crystal	system	theory	remark	²⁹Si principal hyperfine coupling constant (smallest in magnitude) [MHz]	intermediate-magnitude principal value of the ²⁹Si hyperfine tensor [MHz]	largest-magnitude principal value of the ²⁹Si hyperfine tensor [MHz]
Si-I	selenium–oxygen complex (Se$_\text{Si}$–O$_\text{i}$), charge +1, spin 1/2, about Cs symmetry, nucleus: Si with 4 Si at 2.35 to 2.36 Å, 3.7 Å from the atom with the most spin, mean of 2 alike	HSE06	probably depends on the cell's size; the isotropic part lacks core polarization	-18.3	-19.3	-21.6
4H-SiC	oxygen–titanium complex (O$_\text{C}$–Ti$_\text{Si}$), 4H polytype, charge +1, spin 1/2, on the hexagonal site of C and the quasi-cubic site of Si, about Cs symmetry, nucleus: Si with 4 C at 1.83 to 1.91 Å, 3.11 Å from the atom with the most spin, mean of 2 alike	HSE06	the isotropic part lacks core polarization	-22.5	-23.0	-26.5